Formula; Case; Theory; Remark; lg of the substrate-to-substrate uptake rate ratio, Ru(0001) divided by Si3N4, T = 150 °C; lg of the substrate-to-substrate uptake rate ratio, Ru(0001) divided by Si3N4, T = 250 °C; lg of the substrate-to-substrate uptake rate ratio, Ru(0001) divided by Si3N4, T = 350 °C
Ru(0001) (bare) against a-Si3N4 terminated by NH2 at 4.3 per nm² and NH at 4.3 per nm²; "initial uptake of bis(ethylcyclopentadienyl)ruthenium after the inhibitor iodoethane (100 Pa; a layer with a one-molecule gap in each cell wherever it stays), 10 Pa precursor partial pressure"; transition-state theory on r²SCAN+rVV10 (no better than guessing on published processes); "this method missed its lab check on sticking probabilities; first steps on ideal surfaces, not a film's selectivity; one patch of a glass that a learned potential made; the slab has a lower form; this approach missed its lab check on selectivity; uptake on Ru(0001) may be too high; uptake on Si3N4 is rough"; 24.2; 20.6; 18.1